## AlZn7 (space group Fm-3m)
PET-MAD-S 1.6 (machine-learned potential) results
frequency of the lowest Γ-point optical mode (negative values denote imaginary frequencies): 82.63 cm^-1

## Pb3Si11 (space group I-4m2)
PBEsol results
remark: metallic, and in good metals electrons carry most of the heat; the lattice part leaves out scattering by electrons, so may be too high
frequency of the lowest Γ-point optical mode (negative values denote imaginary frequencies): 32.57 cm^-1
directionally averaged lattice thermal conductivity κL at 300 K: 15.13 W m⁻¹ K⁻¹
phonon thermal conductivity perpendicular to the c-axis at 300 K: 20.36 W m⁻¹ K⁻¹
directionally averaged lattice thermal conductivity at 300 K without isotope scattering: 15.48 W m⁻¹ K⁻¹